Simulation summary

Crystal  Space group  System  Method  Result
BeMgO2  #156  neutral O vacancy defect (next to 3 Be and 1 Mg), 36-atom cell, from the pure elements  GGA-PBE  formation energy 6.2 eV
BaMoAsPO8  Cm  -  PW91  largest spin moment on one atom 1.581 μB; energy of mixing from BaMoP2O8 and BaMoAs2O8 in the C2/m structure 5.458 meV/atom
Li2ScBiS4  C2/m  (010) surface, 9.5 Å film  HSEsol  calculated band gap 1.8 eV
MgCd3SSeTe2  #25  -  GGA-PBEsol  mean distance from Mg to its 4 nearest neighbours 2.632 Å